Calculated properties

formula & space group & system & method & remark & result \\
\hline
cobalt metal (Co) & Fm$\bar{3}$m & (110) facet, 8.7 Å slab & PBE & - & density of states within about 0.2 eV of the Fermi energy 1.162 states/eV per atom; spin polarisation in the vicinity of the Fermi level -74.08 %; maximum local spin moment 1.835 Bohr magnetons \\
CaCl2-type calcium dibromide & - & (001) facet, 4.3 Å slab & optB86b-vdW & - & CBM depth below vacuum 2.73 eV \\
anti-ThCr2Si2-type La$_{2}$BiO$_{2}$ & - & - & PBEsol & doubtful & density of states within about 0.4 eV of the Fermi energy 0.159 states/eV per atom \\
HfZr2N3 & P2/m & neutral Zr vacancy (site 2 of 3), 24-atom cell & PBE & - & mean radial displacement of the defect's first coordination shell (positive outward) 0.083 Å; maximum atomic displacement in the host lattice 0.086 Å \\
wurtzite SiGe & P6$_{3}$mc & (11$\bar{2}$0) facet, 3.9 Å layer with hydrogen surface passivation & HSE06@PBE & - & calculated minimum direct band gap 4.083 eV \\
KZnLaH$_{6}$ & P3m1 & $\mathrm{V_{K}}^{0}$, 54-site supercell & PBE & - & calculated largest gap near E$_{F}$ 1.651 eV; calculated energy separation between the highest filled and lowest empty states 0.000 eV \\
W$_{2}$SSe$_{3}$ & C2/m & - & PBE+D3(BJ) & - & unit cell dimension a 25.88 Å; unit cell dimension b 3.249 Å; cell length c 5.621 Å; theoretical density 9.148 g/cm3; mean distance to the closest neighbouring atom 2.470 Å; interaxial angle β in the conventional cell 102.0 deg \\
Cd2AsCl & P3m1 & (11-20) surface, 6.7 Å film & RPBE & - & CBM depth below vacuum 4.01 eV \\